Compound & Space group & Theory & Remark & Result \\
\hline
BiSc$_{2}$O$_{2}$ & I4/mmm & r²SCAN & - & electronic density of states N(E$_{F}$) with SO coupling 0.12 per eV per atom \\
AgMgF$_{3}$ & R$\bar{3}$ & r²SCAN & - & energy above the convex hull 46 meV atom⁻¹; cohesive energy per atom 4.17 eV atom⁻¹; ρ 4.71 g/cc \\
MnPdIrO$_{6}$ & P$\bar{3}$1c & r2SCAN+U & - & number of electrons in occupied 3d states per Mn atom 5.0; occupied Mn 3d band centre relative to E$_{F}$ -3.31 eV; number of electrons in occupied 4d states per Pd atom 7.9; occupied Pd 4d band centre relative to E$_{F}$ -4.37 eV; number of electrons in occupied 5d states per Ir atom 6.2; occupied Ir 5d band centre relative to E$_{F}$ -4.75 eV \\
LiSnN & C2/m & r2SCAN+rVV10 & - & orbital-resolved DOS at E$_{F}$ for Sn 5s (eV⁻¹ per Sn atom) 0.038; orbital-resolved DOS at E$_{F}$ for Sn 5p (eV⁻¹ per Sn atom) 0.034; orbital-resolved DOS at E$_{F}$ for N 2p (eV⁻¹ per N atom) 0.024 \\
C20H28CoNa2O26 & P-1 & r2SCAN+U+rVV10 & - & ΔE$_{f}$ -0.93 eV atom⁻¹ \\
CH$_{3}$NH$_{3}$InI$_{3}$ & Pm & r2SCAN+rVV10 & - & unscreened plasma energy of the conduction electrons 2.80 eV; smallest principal Drude plasma energy ħω_p 2.08 eV; energy of the lowest plasmon mode 1.41 eV; interband transition threshold 2.12 eV; width of the transparency window above the plasmon 0.71 eV; solar absorptance of an opaque sample 72 % \\
CuBe & Pm$\bar{3}$m & r²SCAN & - & unscreened plasma energy of the conduction electrons 9.73 eV; energy of the lowest plasmon mode 3.24 eV; width of the transparency window above the plasmon 0.00 eV; plasmonic quality factor −ε$_{1}$/ε$_{2}$ at 633 nm 12; solar absorptance of an opaque sample 9 %; luminous transmittance of a 10 nm thick film 58 % \\
Ag$_{5}$Al$_{6}$ & C2/m & r²SCAN & - & avg. Bader vol. (Ag) 19.2 Å³; avg. Bader vol. (Al) 14.1 Å³ \\
C$_{7}$H$_{9}$N & C2/c & r2SCAN+rVV10 & - & Bader partial charge averaged over C sites 0.13 e; Bader partial charge averaged over H sites 0.04 e; Bader partial charge averaged over N sites -1.31 e \\
TbTmS2Cl2 & Pmm2 & HSE06 & 4f levels left out & calculated band gap 3.80 eV \\
Bi$_{2}$MgIrO$_{6}$ & P2$_{1}$/c & r²SCAN & - & logarithmic volume derivative of the magnetic moment 0.06; incompressibility K 106 GPa \\
Mg2CuSi & Amm2 & r²SCAN & - & nearest-neighbour bond length d(Cu–Si) 2.38 Å; nearest-neighbour bond length d(Mg–Cu) 2.76 Å; nearest-neighbour bond length d(Mg–Si) 2.76 Å \\